First-principles data

the (001) surface of non-polar orthorhombic (Pbcn) HfO2, bare, lowest termination found by r²SCAN+rVV10 (remark: not checked against measurements) -> surface energy 2.02 J/m²
(100) surface of cubic (Fm-3m) ZrO2, bare, lowest termination found by r²SCAN+rVV10 (remark: not checked against measurements; keeps its phase only while its symmetry is held) -> surface energy 2.69 J/m²